## ordered PtGe0.5Si0.5 (Pmc21), ε_[001] = -1.2%, uniaxial
PET-MAD-S 1.6 (machine-learned potential) results
energy difference ΔE with respect to the unstrained lattice: 0.921 meV/atom
uniaxial stress (+ tensile, − compressive): -1.497 GPa